Computed values

| crystal | space group | case | method | change in volume [%] |
|---|---|---|---|---|
| Sc2PBi | P63/mmc | at 1 GPa | r2SCAN meta-GGA | -1.228 |
| NiAu | P4/nmm | at 2 GPa | r2SCAN meta-GGA | -1.188 |
| Pb2CdS2Se | P-3m1, trigonal | external pressure of 2 GPa | r2SCAN meta-GGA | -2.949 |
| Cd4Zn3S6Se | R3m, rhombohedral | external pressure of 3 GPa | HSE06 hybrid DFT | -4.309 |
| BaCrF6 | R-3m | at 12 GPa | r2SCAN meta-GGA | -12.54 |
| Nb2CuCS2 | P3m1, trigonal | external pressure of 5 GPa | r2SCAN meta-GGA | -2.826 |
| Pb3SnS4 | R-3m | at 6 GPa | r2SCAN meta-GGA | -8.355 |
| In3Al2As5 | R3m | at 4 GPa | HSE06 hybrid DFT | -5.373 |
| 1T-HfSe2 | P-3m1 | at 3 GPa | r2SCAN+D3(BJ) | -7.080 |
| Sn4S7Se | R3m, rhombohedral | external pressure of 6 GPa | r2SCAN meta-GGA | -10.27 |
| ScGaN2 | R-3m | at 2.5 GPa | r2SCAN meta-GGA | -1.097 |
| NbPd2Al | P4/mmm | at 2 GPa | r2SCAN meta-GGA | -1.027 |
| SnGeO4 | I-4m2 | at 15 GPa | r2SCAN meta-GGA | -6.978 |
| hafnium zirconium lead oxide HfZr2PbO8 | I-42m, tetragonal | external pressure of 10 GPa | r2SCAN meta-GGA | -4.772 |
| intermetallic MgZr2Rh | P4mm, tetragonal | external pressure of 1.5 GPa | r2SCAN meta-GGA | -1.518 |
| HfMoS3Te | P3m1 | at 2 GPa | r2SCAN+D3(BJ) | -4.323 |